First-principles data

Zr2(PO2F2)2(PO3F)(PO4)F (space group P21/m); r2SCAN+rVV10; V/N: 16.0 Å³/atom
YSc<sub>4</sub>N<sub>5</sub> (space group C2/m, #12); DFT (r2SCAN); ρ: 4.67 g/cm³; ΔE vs. competing phases: 41 meV atom⁻¹; cohesive energy per atom: 6.51 eV/atom
Bi<sub>2</sub>ZrSnS<sub>6</sub> (space group P2<sub>1</sub>/m, #11); r2SCAN+rVV10; V/N: 25.3 Å³/atom
Fe<sub>3</sub>MoO<sub>6</sub> (space group R-3, #148); hybrid DFT (HSE06) (remark: the magnetic order is undecided); maximum local magnetic moment: 4.00 μ_B; net magnetization: 1.28 T
TaCO<sub>4</sub> (space group R-3, #148); r2SCAN+rVV10; net magnetic moment μ: 0.00 μ_B/atom
Sr<sub>2</sub>RhO<sub>5</sub> (space group Pnma, #62); DFT (r2SCAN); ρ: 5.58 g/cm³; ΔE vs. competing phases: 8 meV atom⁻¹; cohesive energy per atom: 4.84 eV/atom
TaNbMoAu (space group P4/nmm); DFT (r2SCAN); E<sub>f</sub>: -0.10 eV/atom
MgZn<sub>2</sub>Be<sub>2</sub>Te<sub>5</sub> (space group Pc, #7); r2SCAN+rVV10; net magnetic moment μ: 0.00 μ_B/atom
Y<sub>3</sub>S<sub>5</sub> (space group P2<sub>1</sub>/c, #14); r2SCAN+rVV10; V/N: 21.4 Å³/atom
Ru3Si (space group P63/mmc); DFT (r2SCAN); ρ: 10.35 g/cm³; ΔE vs. competing phases: 257 meV atom⁻¹; cohesive energy per atom: 5.96 eV/atom; DOS at the Fermi level: 0.66 per eV per atom
tetragonal PrVO<sub>4</sub> (space group I4<sub>1</sub>/amd, #141); hybrid DFT (HSE06); V/N: 14.8 Å³/atom
Ag<sub>2</sub>ScAlO<sub>4</sub> (space group P2/m, #10); DFT (r2SCAN); V/N: 12.4 Å³/atom
MgCr<sub>3</sub>S<sub>4</sub> (space group C2/c, #15); DFT (r2SCAN); largest altermagnetic splitting between spin-up and spin-down bands: 0.21 eV; mean altermagnetic band splitting: 0.046 eV; energy of the lowest non-altermagnetic order relative to the lowest altermagnetic order: 9.8 meV per magnetic atom
Au<sub>5</sub>SbS<sub>4</sub> (space group P1, #1); r2SCAN+rVV10; E<sub>f</sub>: -0.09 eV/atom
Zn<sub>2</sub>MoO<sub>5</sub> (space group P2<sub>1</sub>/m, #11); DFT (r2SCAN); ρ: 4.68 g/cm³; ΔE vs. competing phases: 49 meV atom⁻¹; cohesive energy per atom: 4.69 eV/atom
MnThO<sub>3</sub> (space group Pnma, #62); r2SCAN+U; maximum local magnetic moment: 4.16 μ_B; net magnetization: 0.00 T; ferromagnetic stabilization energy relative to the lowest competing magnetic order: -52 meV per magnetic atom